- gas-phase reaction TaCl4(NEt2) → TaCl4(NHEt) + C2H4: ωB97M(2)//PBE0-D3(BJ) (remark: not checked against measurements) ΔH_298K for the reaction 87.0 kJ mol⁻¹
- gas-phase reaction MoCp2Cl2 → MoCp2Cl + Cl: r2SCAN+rVV10//PBE0-D3(BJ) (remark: not checked against measurements) ΔH_298K of reaction 292.4 kJ mol⁻¹
- gas-phase reaction OCHNCO → NHCO + CO: PBE0-D3(BJ) (remark: not checked against measurements) ΔH_298K of reaction 30.5 kJ mol⁻¹, entropy of reaction at 298 K and 1 bar 142 J/(mol K)
- homogeneous gas reaction RhH(CO)4 + OH → Rh(CO)4 + H2O (abstraction route): PW6B95-D3(BJ)//ωB97X-D3(BJ) (remark: the same calculation in ωB97M-V missed its lab check on transition metals' reaction enthalpies) 298 K reaction enthalpy -213.6 kJ mol⁻¹